First-principles data

[r2SCAN+U] In₃CoNa₃O₈ (R3̄m, rhombohedral): electron mass m* in the basal (ab) plane = 1.0 mₑ, electron effective mass along c = 1.7 mₑ
[r2SCAN] Ir₄BaSi₄ (I4/m, tetragonal), 193Ir Mössbauer spectrum: chemical isomer shift of Ir relative to iridium metal = 0.20 mm/s
[r2SCAN+U] FeZnBiLaO₆ (Pc, monoclinic): mean atoms-in-molecules (AIM) basin volume for La = 17.5 Å3, mean atoms-in-molecules (AIM) basin volume for Bi = 16.7 Å3, mean atoms-in-molecules (AIM) basin volume for Zn = 11.3 Å3, mean atoms-in-molecules (AIM) basin volume for Fe = 8.4 Å3, mean atoms-in-molecules (AIM) basin volume for O = 13.7 Å3
[r2SCAN+rVV10] FeLa (R3̄m, rhombohedral): mean atoms-in-molecules (AIM) basin volume for La = 28.7 Å3, mean atoms-in-molecules (AIM) basin volume for Fe = 20.0 Å3
[r2SCAN] RhNiCo₆ (P6̄m2, hexagonal): calculated band gap = 0.00 eV
[r2SCAN] GaIn₂La₉ (P4/mmm, tetragonal): magnetization = 0.063 T, spin polarization ratio at the Fermi level = 13 %
[r2SCAN+rVV10] SnLaTe (I4/mmm, tetragonal): mean atoms-in-molecules (AIM) basin volume for La = 23.1 Å3, mean atoms-in-molecules (AIM) basin volume for Sn = 32.7 Å3, mean atoms-in-molecules (AIM) basin volume for Te = 38.5 Å3
[r2SCAN+U+rVV10] LiTlMnBr6 (P312): maximum integrated spin magnetization within an atomic sphere = 4.51 μB
[r2SCAN] Sn₃CoCu₂S₈ (R3̄m, rhombohedral): Cu-3d N(EF) per eV per Cu atom = 0.11, Co-3d N(EF) per eV per Co atom = 1.22, Sn-5s N(EF) per eV per Sn atom = 0.028, Sn-5p N(EF) per eV per Sn atom = 0.017, S-3p N(EF) per eV per S atom = 0.20
[r2SCAN] Al₅IrRh₄ (P4/mmm, tetragonal): shear modulus G = 119 GPa, Young's modulus = 303 GPa, Poisson's ratio σ = 0.27, calculated density = 9.26 g cm⁻³, K = 223 GPa, A^U = 0.03
[r2SCAN+rVV10] BaSiP₂ (I4̄2d, tetragonal): C11 = 131 GPa, C12 = 57.1 GPa, C13 = 35.5 GPa, C33 = 65.8 GPa, C44 = 31.1 GPa, C66 = 38.6 GPa
[r2SCAN] Sn₂Zn₂Au₃ (C2/m, monoclinic): E_form = -0.11 eV atom⁻¹
[r2SCAN+U] NiPbTl₂F₆ (Pmmn, orthorhombic): Pb 6p PDOS per atom integrated over occupied states = 0.7, DOS-weighted average of E − E_VBM over occupied Pb 6p states = -4.09 eV, Ni 3d PDOS per atom integrated over occupied states = 8.1, DOS-weighted average of E − E_VBM over occupied Ni 3d states = -1.96 eV, F 2p PDOS per atom integrated over occupied states = 5.7, DOS-weighted average of E − E_VBM over occupied F 2p states = -3.08 eV
[r2SCAN+rVV10] MnCe₂Tl₃S₆ (C2/m, monoclinic): minimum Mn–S interatomic distance = 2.65 Å, minimum Ce–S interatomic distance = 2.77 Å, minimum Tl–S interatomic distance = 3.18 Å
[HSE06] Sr2RhRuO6 (R-3): calculated band gap = 1.33 eV
[r2SCAN+rVV10] C₂₄H₂₈B₂N₁₆O₂Sr (P1̄, triclinic): effective hole mass along a direction 6° from the a axis = 2.9 mₑ, hole effective mass at 18° from the normal to the ac plane = 4.9 mₑ, hole effective mass at 3° from the c* axis = 24 mₑ
[r2SCAN+U] Pu₂LuO₆ (Immm, orthorhombic): product of resistivity and electron mean free path along the least favourable axis = 400 ×10⁻¹⁶ Ω m², current spin polarization = 100 %
[r2SCAN shifted to the HSE06 gap] Tl2Ba2PbCu2O8 (I4/mmm): long-wavelength limit of the optical refractive index n∞ = 2.57, electronic contribution to the dielectric constant = 6.61, real part of the complex refractive index at 589 nm = 4.40, long-wavelength refractive-index anisotropy = 0.051, birefringence at 589 nm = 2.480, absorption threshold for vertical transitions at α = 1 μm⁻¹ = 1.73 eV
[r2SCAN] AuRu₂CoLa₆ (R3, rhombohedral): C15 = 5.1 GPa
[r2SCAN] Sn₂Au₂PdSb₂ (C2/m, monoclinic): Sn 5p PDOS per atom integrated over occupied states = 2.5, DOS-weighted average of E − EF over occupied Sn 5p states = -3.42 eV, Sb 5s PDOS per atom integrated over occupied states = 1.8, DOS-weighted average of E − EF over occupied Sb 5s states = -9.46 eV, Sb 5p PDOS per atom integrated over occupied states = 3.4, DOS-weighted average of E − EF over occupied Sb 5p states = -3.36 eV
[r2SCAN] InSc₆S₄ (Cmcm, orthorhombic): Sc 3d PDOS per atom integrated over occupied states = 1.9, DOS-weighted average of E − EF over occupied Sc 3d states = -2.74 eV, In 5s PDOS per atom integrated over occupied states = 1.3, DOS-weighted average of E − EF over occupied In 5s states = -5.78 eV, In 5p PDOS per atom integrated over occupied states = 2.8, DOS-weighted average of E − EF over occupied In 5p states = -1.79 eV
[r2SCAN + SOC] Ba2HfZrS6 (Fm-3m): valence-band ΔSO = 0.046 eV, VB spin splitting = 0.00 meV, linear-in-k valence-band spin-splitting parameter = 0.00 eV Å, CB split-off energy = 0.13 eV, SOC-induced conduction-band spin splitting = 0.00 meV
[r2SCAN] layered perovskite Ta₂SrK₂O₇: slope of Eg versus pressure = 6.4 meV/GPa, calculated V(dE_g/dV) = -0.66 eV, calculated hydrostatic deformation potential of the lowest direct gap (dE/d ln V) = 0.63 eV, K = 103 GPa
[r2SCAN] Zn₆NbMg (P4/mmm, tetragonal): CIE 1976 lightness = 80, redness (a*) = 2, b* = 0.00, C* (CIELAB color) = 2